[HSE06 hybrid DFT] C2Ta2Ti (110) surface (space group C2/c), 8.8 Å thick film: DOS within ~0.2 eV of EF = 0.311 states/eV per atom
[HSE06 hybrid DFT] AgLaOSe (100) surface (space group P4/nmm), 4.1 Å thick film: average nearest-neighbor distance = 2.426 Å, film thickness t from the outermost nuclear positions = 2.855 Å, min. internuclear distance = 2.219 Å
[HSE06 hybrid DFT] Al3As4In3Sb2 (space group Cm), neutral O_i, 36-site supercell, all Δμ = 0 relative to the elemental phases (remark: doubtful: it includes the strain energy of another functional's geometry): ΔEf = -1.74 eV
[WC] AgInTi (001) surface (space group C2/m), 9.6 Å thick film (remark: doubtful: a label or description may not fit the structure that was computed): DOS within ~0.2 eV of EF = 0.749 states/eV per atom, spin polarization near the Fermi level = 4.20 %, max. atomic spin moment ms = 1.090 μB
[WC] F4Tl2Zn (001) surface (space group I4/mmm), 20.7 Å thick film: valence band maximum below the vacuum level = 5.90 eV
[HSE06 hybrid DFT] B2NiW2 (space group Immm), Al_B, on 1 of 14 sublattice sites (remark: doubtful: it includes the strain energy of another functional's geometry): substitution energy E_sub = 2.50 eV
[SCAN] Al2AsGa2In2Sb5 (space group P1) (remark: doubtful: it includes the strain energy of another functional's geometry): enthalpy of mixing ΔH_mix from the C2 end members Ga4Al2AsSb5 and In4Al2AsSb5 = 8.910 meV per atom
[PBEsol+D3(BJ)] C14 Laves phase Cu3Mg2Si (remark: doubtful: it includes the strain energy of another functional's geometry): ΔEf = -0.28 eV/atom